| crystal | system | functional | remark | result |
|---|---|---|---|---|
| reaction Ru(cod)(CO)3* + O* → Ru(cyclo[CCH2CH2CHCHCH2CH2CH])(CO)3* + OH* on Ru(0001) | cod: 1,5-cyclooctadiene | harmonic transition-state theory on RPBE//rev-vdW-DF2 | a ligand is bound by another atom than usual; only an estimate, as no saddle converged | log10 of the forward rate constant in s⁻¹ (200 °C, per site at unit coverages) -6.8; log10 of the forward rate constant in s⁻¹ (300 °C, per site at unit coverages) -3.0; log10 of the forward rate constant in s⁻¹ (400 °C, per site at unit coverages) -0.4; log10 of the backward rate constant in s⁻¹ (300 °C, per site at unit coverages) 0.9 |
| AlF2(a) → AlF(a) + F(a) on the Mo(111) facet | - | harmonic transition-state theory on optB88-vdW//rev-vdW-DF2 | the same calculation in rev-vdW-DF2 missed its lab check on barriers | log10 of the forward rate constant in s⁻¹ (200 °C) 6.2; log10 of the forward rate constant in s⁻¹ (300 °C) 7.5; log10 of the forward rate constant in s⁻¹ (400 °C) 8.4; log10 of the backward rate constant in s⁻¹ (300 °C, per site at unit coverages) 10.4 |